Computed values

We ran r²SCAN on an O atom (bonded to 1 In, 1 Ga and 1 Zn; 3.62 Å from the defect) at interstitial H (charge -1; as a hydroxyl; nearest metals Zn at 2.5 Å, Ga at 2.7 Å, Ga at 2.8 Å, Zn at 2.8 Å and In at 2.9 Å) in amorphous InGaZnO4 (cooled at 3 K/ps) (remark: such values missed their lab check; a learned potential made the glass; metals trap two of the electrons, and in HSE06 such forms are almost never as stable as charge +1) and found that its nuclear quadrupole coupling constant C_Q of ¹⁷O is 5.14 MHz and its electric field gradient asymmetry parameter is 0.42.